Simulation summary

Crystal; Space group; Case; Theory; Remark; Result
CmCl3; P63/m; at a temperature of 300 K; r²SCAN; -; "κph ∥ a 1.6 W m-1 K-1; b-direction phonon thermal conductivity kph 1.6 W m-1 K-1; κL along c 2.8 W m-1 K-1"
MgBe2Te3; Cc; n-type conduction; r²SCAN with spin–orbit coupling; -; "thermopower at 300 K for a doping level of 1e+18 cm⁻³ -375 μV K⁻¹; thermopower at 300 K for a doping level of 1e+19 cm⁻³ -188 μV K⁻¹; thermopower at 300 K for a doping level of 1e+20 cm⁻³ -79 μV K⁻¹; thermopower at 300 K for a doping level of 1e+21 cm⁻³ -28 μV K⁻¹"
La2Si4CN6; Pnma; hole-type charge carriers; r²SCAN with spin–orbit coupling; -; "(PF/τ)_max (300 K) 4.5 ×10¹⁰ W/(m K² s); (PF/τ)_max (600 K) 7.8 ×10¹⁰ W/(m K² s); (PF/τ)_max (900 K) 10 ×10¹⁰ W/(m K² s)"
cinnabar (mercuric sulfide); P3221; sulfur 2p3/2 core state; HSE06; -; binding energy with respect to the top of the valence band 160.25 eV
Cu2ZnSnSe2S2; Fmm2; -; r²SCAN with spin–orbit coupling; The undoped crystal's own electrons and holes change the coefficient by 10 μV/K or more up to 10¹⁸ per cm³ at 300 K, up to 10¹⁹ at 600 K and up to 10²⁰ at 900 K, and the second set's often at heavier doping and lower temperature too. Those values, of which some even have their sign reversed, hang on the gap, and on giving electrons and holes the same relaxation time. r2SCAN usually makes a gap too narrow. HSE06 gives these bands a gap of 0.82 eV; "S (undoped, τ ∝ 1/DOS, 300 K) -227 μV K⁻¹; S (undoped, τ ∝ 1/DOS, 600 K) -112 μV K⁻¹; S (undoped, τ ∝ 1/DOS, 900 K) -76 μV K⁻¹"
ScWN3; R3c; -; r²SCAN with spin–orbit coupling; -; "intrinsic Seebeck coefficient along the a axis at 900 K -604 μV K⁻¹; undoped thermopower at 900 K with ∇T along c -316 μV K⁻¹"
Zr3O; P6322; -; r²SCAN; -; "average on-site force constant of Zr 164 N/m; average on-site force constant of O 157 N/m"
L10 MnIr; P4/mmm; -; r²SCAN; -; "directionally averaged linear thermal expansion coefficient αL at 100 K 5.8 ×10⁻⁶ K⁻¹; directionally averaged linear thermal expansion coefficient αL at 200 K 8.4 ×10⁻⁶ K⁻¹; directionally averaged linear thermal expansion coefficient αL at 300 K 9.1 ×10⁻⁶ K⁻¹; directionally averaged linear thermal expansion coefficient αL at 400 K 9.4 ×10⁻⁶ K⁻¹; directionally averaged linear thermal expansion coefficient αL at 500 K 9.6 ×10⁻⁶ K⁻¹; directionally averaged linear thermal expansion coefficient αL at 700 K 9.9 ×10⁻⁶ K⁻¹"